{"compound": "holmium stannate", "space_group": "Fd-3m", "system": "ion: H, by: interstitial, directions: 1", "method": "a search for hops corrected in HSE06 (with a learned potential, which alone relaxed some or all structures)", "HSE06-calculated migration energy E_m of H_i along the easiest route [eV]": 0.568}
{"compound": "chromatite (calcium chromate)", "method": "HSE06 (on a learned potential's structures, which DFT didn't relax again where its forces were small, with any size correction from that potential's own relaxations, and in HSE06's lattice)", "HSE06-calculated migration energy E_m of H_i along the easiest route [eV]": 0.202}
{"compound": "Ti2CrO6", "space_group": "P-1", "method": "a search for hops corrected in HSE06 (with a learned potential, which alone relaxed some or all structures)", "HSE06-calculated migration energy E_m of H_i along the easiest route [eV]": 0.844}
{"compound": "Ba2MoO3F4", "space_group": "Cc", "system": "ion: H, by: interstitial, directions: 1", "method": "a search for hops corrected in HSE06 (with a learned potential, which alone relaxed some or all structures)", "HSE06-calculated migration energy E_m of H_i along the easiest route [eV]": 0.391}